First-principles data

| Compound | Symmetry | System | Functional | Remark | Isotropic ¹⁹⁵Pt hyperfine coupling constant A_iso [MHz] |
|---|---|---|---|---|---|
| AlN | - | Pt-for-Al substitution, charge -1, spin 1, about Cs symmetry, nucleus: Pt with 4 N at 2.11 to 2.17 Å, part of the defect and with the most spin | HSE | transition-metal guests' couplings missed their lab check; much of the isotropic part may be the PAW potential's error; the orbital term is left out, and may be large | -669 |
| rutile SnO2 | P42/mnm, no. 136 | Pt-for-Sn substitution, charge +1, spin 1/2, about D2h symmetry, nucleus: Pt with 6 O at 1.94 to 2.00 Å, part of the defect and with the most spin | PBEsol on HSE06 geometries | transition-metal guests' couplings missed their lab check; much of the isotropic part may be the PAW potential's error; the orbital term is left out, and may be large | -502 |
| zinc-blende InP | F-43m | Pt on In's site, charge +1, spin 1, about Cs symmetry, nucleus: Pt with 4 P at 2.32 to 2.36 Å, part of the defect and with the most spin | r²SCAN on HSE06 geometries | transition-metal guests' couplings missed their lab check; the ground state is unsure; much of the isotropic part may be the PAW potential's error; the orbital term is left out, and may be large; in a test radical the isotropic part was over 25% off the all-electron value | -401 |
| diamond cubic Si | Fd-3m | In on Si's site next to Pt on Si's site, charge 0, spin 1/2, about Cs symmetry, nucleus: Pt with 3 Si at 2.32 to 2.34 Å and 1 In at 2.63 Å, part of the defect, 2.34 Å from the atom with the most spin | PBEsol on HSE06 geometries | transition-metal guests' couplings missed their lab check; much of the isotropic part may be the PAW potential's error; the orbital term is left out, and may be large | -80.4 |